As4SnS8 in F-43m, #216, under 4.5 GPa pressure by HSE06+BSE => optical transition energy (median) 3.948 eV
NaCd2InS4 in Amm2, #38 by MVS => optical transition energy (median) 6.910 eV
LiCu3ZrTe4 in P-43m, #215 by DFT-LDA => optical transition energy (median) 3.663 eV
SiZrTi2O8 in P422, #89 by r2SCAN meta-GGA => optical transition energy (median) 6.774 eV